| compound | case | method | remark | Zn 1s XPS binding energy shift (initial-state approximation) referenced to the mean of all Zn sites in the defect-free film [eV] | initial-state contribution to the Zn 1s binding energy shift, referenced to the same atom with no defect present [eV] |
|---|---|---|---|---|---|
| amorphous InGaZnO4 of low density (5.53 g/cm³) | Zn atom (bonded to 4 O; 2.88 Å from the defect) at interstitial H (charge +1; as a hydroxyl; nearest metals Ga at 2.4 Å, In at 2.7 Å, Ga at 2.8 Å, Zn at 2.9 Å and Ga at 2.9 Å) | r²SCAN | not checked against measurements; a learned potential made the glass; without the cell's charged background, about 0.2 eV higher per unit of positive charge; with the core hole its sign may differ | -0.12 | 0.15 |